First-principles data

With r2SCAN meta-GGA, we obtain for Sr4CdInSi2 (Pmm2) (1 + 1 superlattice) a mass per unit volume of 4.115 g/cm^3, a nearest-neighbor distance averaged over all atoms of 3.064 Å, a lattice parameter along the a axis of 4.488 Å, a length of lattice vector b of 4.749 Å, a lattice constant c of 12.00 Å and an avg. distance from In to its 2 NNs of 2.767 Å.
With EAM (force field), we obtain for Ti2W2Co2CuAg (Pm, no. 6) (periodic 1/1 multilayer) (remark: doubtful: it relaxed to a cell whose proportions differ from the given one's by over 8%) a V/N of 15.1 Å³ per atom.